Calculated properties

| Formula | Symmetry | System | Theory | Result | measured |
|---|---|---|---|---|---|
| Ni3Li | No. 25 | - | DFT-PBEsol | density 7.286 g cm⁻³; average nearest-neighbor distance ⟨dNN⟩ 2.430 Å; lattice parameter a 2.431 Å; b lattice parameter 4.032 Å; unit-cell parameter c 4.255 Å; mean bond length between the Li site and its 12 nearest neighbours 2.455 Å | - |
| neon | No. 229 | ε_biax = +3% in the (001) plane | HSE06+D3 | density 1.847 g cm⁻³ | unstrained Ne (solid, Fm-3m): density 1490 kg/m³ (solid cryogen) |